DFT results

Formula & Space group & Theory & Result \\
\hline
KCa$_{3}$Pd$_{8}$ & R3m & phonons alone in r2SCAN, at 300 K & electronic mean free path ℓ at T = 300 K from r²SCAN, with any spin–orbit coupling correction included 10.9 nm; intrinsic (phonon-limited) resistivity ρ$_{e}$-ph at T = 300 K (r²SCAN plus SOC correction, if any) 22.09 μΩ·cm \\
SrTa$_{2}$Ir$_{2}$ & I4/mmm & the Boltzmann equation for a metal (on r2SCAN's electron-phonon coupling, with PBEsol's spin-orbit correction) & electronic mean free path ℓ at T = 300 K from r²SCAN, with any spin–orbit coupling correction included 8.7 nm; intrinsic (phonon-limited) resistivity ρ$_{e}$-ph at T = 300 K (r²SCAN plus SOC correction, if any) 22.17 μΩ·cm; r2SCAN resistivity of a square wire of width 8 nm at 300 K, including any spin-orbit correction 35.1 μΩ·cm; τ$_{Drude}$(300 K) 15.43 fs; r2SCAN electrical resistivity anisotropy ratio (max/min, including any SOC correction) 2.10; lowest principal value of ρ$_{e}$-ph at 300 K from r2SCAN with any correction for spin-orbit interaction 18.30 μΩ·cm \\
Ca5YO6 & C2/m & phonons alone in r2SCAN, at 300 K & electronic mean free path ℓ at T = 300 K from r²SCAN, with any spin–orbit coupling correction included 11.9 nm; intrinsic (phonon-limited) resistivity ρ$_{e}$-ph at T = 300 K (r²SCAN plus SOC correction, if any) 22.46 μΩ·cm \\
HfSb & P2$_{1}$3 & the Boltzmann equation for a metal (on r2SCAN's electron-phonon coupling, with PBEsol's spin-orbit correction) & electronic mean free path ℓ at T = 300 K from r²SCAN, with any spin–orbit coupling correction included 8.7 nm; intrinsic (phonon-limited) resistivity ρ$_{e}$-ph at T = 300 K (r²SCAN plus SOC correction, if any) 23.18 μΩ·cm; r2SCAN resistivity of a square wire of width 8 nm at 300 K, including any spin-orbit correction 43.2 μΩ·cm; Drude relaxation time at 300 K (r2SCAN, with any spin-orbit correction) 13.7 fs; r2SCAN electrical resistivity anisotropy ratio (max/min, including any SOC correction) 1.00; lowest principal value of ρ$_{e}$-ph at 300 K from r2SCAN with any correction for spin-orbit interaction 23.18 μΩ·cm \\
Pd$_{3}$Te$_{2}$ & Cmcm & the Boltzmann equation for a metal (on r2SCAN's electron-phonon coupling, with PBEsol's spin-orbit correction) & electronic mean free path ℓ at T = 300 K from r²SCAN, with any spin–orbit coupling correction included 3.4 nm; intrinsic (phonon-limited) resistivity ρ$_{e}$-ph at T = 300 K (r²SCAN plus SOC correction, if any) 44.97 μΩ·cm; r2SCAN resistivity of a square wire of width 8 nm at 300 K, including any spin-orbit correction 44.3 μΩ·cm; τ$_{Drude}$(300 K) 5.39 fs; r2SCAN electrical resistivity anisotropy ratio (max/min, including any SOC correction) 2.37; lowest principal value of ρ$_{e}$-ph at 300 K from r2SCAN with any correction for spin-orbit interaction 34.30 μΩ·cm \\
α-V$_{3}$S & - & phonons alone in r2SCAN, at 300 K & electronic mean free path ℓ at T = 300 K from r²SCAN, with any spin–orbit coupling correction included 1.3 nm; resistivity due to electron-phonon scattering at 300 K 185.84 μΩ·cm \\
V2C & P-3m1 & phonons alone in r2SCAN, at 300 K & electronic mean free path ℓ at T = 300 K from r²SCAN, with any spin–orbit coupling correction included 10.5 nm; intrinsic (phonon-limited) resistivity ρ$_{e}$-ph at T = 300 K (r²SCAN plus SOC correction, if any) 24.18 μΩ·cm \\
CuNi₂B & C2/m, No. 12 & phonons alone in r2SCAN, at 300 K & electronic mean free path ℓ at T = 300 K from r²SCAN, with any spin–orbit coupling correction included 12.0 nm; resistivity due to electron-phonon scattering at 300 K 9.18 μΩ·cm \\